{"compound": "BaVO2(AsO4)", "space_group": "P21/c", "system": "(001) surface, ending in O over BaV", "method": "r2SCAN", "γ_surf [J/m2]": 0.59}
{"compound": "arsenopyrite-type rhodium diantimonide", "system": "Sb vacancy, site 4e, (x, y, z) = (0.35, 0.64, 0.13), μ limit with the lowest defect E_form", "method": "r2SCAN with HSE06 band edges", "remark": "further charges may be stable", "E_f(q = 0, E_F = E_VBM) [eV]": 2.40, "E_f(q = -1, E_F = E_VBM) [eV]": 2.41, "E_f(q = -2, E_F = E_VBM) [eV]": 2.75, "E_f(q = -3, E_F = E_VBM) [eV]": 3.18}
{"compound": "m-hafnium oxide", "system": "defect pair of Y at the Hf position and Si at the Hf position", "method": "HSE06", "remark": "the host may rearrange around Y_Hf(+1)", "binding energy (Fermi level at the host's own trapped hole's level, positive means attraction) [eV]": 0.56}
{"compound": "monoclinic Er3CoSi3", "space_group": "C2/m", "system": "(001) surface, Er termination above Si and, on the other side, ErSi termination above ErSi", "method": "r2SCAN", "average surface energy of the two slab faces [J/m2]": 1.34, "isotropic part of the mean tensile surface stress [N/m]": 2.1}
{"compound": "Cu2SiSe2.25S0.75", "space_group": "Cc", "system": "random-alloy phase", "method": "HSE06", "E_c(k) − E_VBM at zone-boundary k = (0, 1, 0) [eV]": 1.91}
{"compound": "orthorhombic CaMgB14", "space_group": "Imma", "system": "Ca vacancy, Δμ at the growth limit of lowest defect ΔH_f", "method": "r2SCAN with HSE06 band edges", "formation energy (E_F = E_g/2) [eV]": 0.65}
{"compound": "BaGa(BO3)F2", "space_group": "P63/m", "system": "K on Ba's site", "method": "HSE06", "remark": "further charges may be stable", "trap level E_t − E_v (0/-) [eV]": 0.65, "trap depth E_c − E_t (0/-) [eV]": 6.56}
{"compound": "post-aragonite barium carbonate", "system": "K at the Ba position", "method": "r2SCAN with HSE06 band edges", "remark": "further charges may be stable", "number of unpaired spins in charge state 0": 1, "number of unpaired spins in charge state -1": 0.00}
{"compound": "rhombohedral Sr2IrGe", "space_group": "R3m", "method": "r2SCAN+rVV10", "ΔE_f [eV/atom]": -0.52}
{"compound": "orthorhombic copper indium sulfide (CuInS2)", "space_group": "Pna2_1", "system": "(100) surface, CuInS termination above S, from the bulk band edges", "method": "HSE06", "electron affinity (EA) [eV]": 4.55, "experiment": "CuInS2 (chalcopyrite, I-42d): electron affinity = 4.04 eV"}
{"compound": "trigonal BaFeTeO6", "space_group": "P312", "method": "r2SCAN+U", "magnetisation μ_0M [T]": 0.35}
{"compound": "cubic nickel arsenic sulfide (NiAsS)", "space_group": "P2_13", "system": "(110) surface, S termination above Ni2AsS", "method": "r2SCAN", "WF [eV]": 5.42}
{"compound": "orthorhombic BaCu3O4", "space_group": "Cmmm", "system": "(001) surface, half a layer of Ba termination above Cu3O4, from the bulk band edges", "method": "HSE06", "electron affinity (EA) [eV]": 0.10}
{"compound": "tetragonal Y2Zr8O19", "space_group": "P-4m2", "system": "(001) surface, O termination above Zr, O, O and Y, from the bulk band edges", "method": "r2SCAN", "VBM depth below vacuum [eV]": 7.76}
{"compound": "orthorhombic tungsten digermanide (WGe2)", "space_group": "Pnma", "system": "neutral W vacancy, in the tungsten-rich limit", "method": "r2SCAN", "ΔE_f without atomic relaxation [eV]": 2.31, "ΔM_tot [μB]": 0.0}
{"compound": "hexagonal BaAlGe", "space_group": "P-6m2", "system": "one aluminum and one germanium atom with their lattice sites swapped, charge: 0", "method": "r2SCAN", "swap energy ΔE_swap for two nearby atoms [eV]": 0.55}
{"compound": "trigonal BaSi4O9", "space_group": "P321", "system": "Cl at the O position, 6g site at (0.11, 0.79, 0.33)", "method": "r2SCAN with HSE06 band edges", "remark": "further charges may be stable", "trap level E_t − E_v (+/-) [eV]": 5.26, "trap depth E_c − E_t (+/-) [eV]": 1.20}
{"compound": "cubic thallium hexachloroplatinate (Tl2PtCl6)", "space_group": "Fm-3m", "system": "(110) surface, 2 Cl termination above Tl2PtCl2", "method": "r2SCAN+rVV10", "γ_surf [J/m2]": 0.24}
{"compound": "bixbyite In2O3", "space_group": "Ia-3", "system": "Al on In's site next to Ga on In's site", "method": "PBE0", "trap level E_t − E_v (+/0) [eV]": 1.05}
{"compound": "monoclinic MgZn3O4", "space_group": "Cm", "system": "(010) surface, MgZn3O4 termination above MgZn3O4", "method": "r2SCAN", "γ_surf [J/m2]": 1.26}
{"compound": "CdPoI", "space_group": "C2/m", "method": "r2SCAN+rVV10", "1L electron affinity [eV]": 3.75, "monolayer thickness excluding van der Waals radii [Å]": 4.06, "bulk interlayer spacing [Å]": 6.39, "closest atomic contact between neighboring layers [Å]": 3.63}
{"compound": "orthorhombic Rb2ZnH4", "space_group": "Pnma", "system": "Sr at the Rb position, Wyckoff site 4c, atomic coordinates 0.02, 0.25, 0.18", "method": "r2SCAN with HSE06 band edges", "trap level E_t − E_v (+/-) [eV]": 4.80, "trap depth E_c − E_t (+/-) [eV]": 0.39}
{"compound": "β-gallium oxide", "space_group": "C2/m", "system": "defect pair of F at the O position and Cl at the O position", "method": "HSE06", "binding energy (Fermi level at the host's own trapped hole's level, positive means attraction) [eV]": -0.22, "binding energy (E_F at midgap, positive means attraction) [eV]": -0.22, "binding energy (E_F at the CBM, positive means attraction) [eV]": -0.22, "binding energy (neutral pair from neutral constituents, positive means attraction) [eV]": -0.22}
{"compound": "monoclinic niobium dioxide (NbO2)", "space_group": "P2_1/c", "system": "O vacancy, site 4e, (x, y, z) = (0.12, 0.73, 0.4), μ limit with the lowest defect E_form", "method": "r2SCAN with HSE06 band edges", "remark": "further charges may be stable", "formation energy (E_F = E_g/2) [eV]": 2.14}